HSE06 ΔSCF on r2SCAN geometries predicts that the Bi–Bi complex (Bi_Si–Bi_Si) in diamond cubic silicon [Fd-3m] (charge 0, atom: Bi with 3 Si at 2.64 to 2.65 Å and 1 Bi at 3.19 Å, part of the defect) (remark: such values missed their lab check, which had only other elements; one k-point can split like atoms by about 0.3 eV; the frozen core may make Bi's shifts too large) has a Bi 4f binding energy minus that of bismuth substituting for silicon in charge state +1 of -0.96 eV.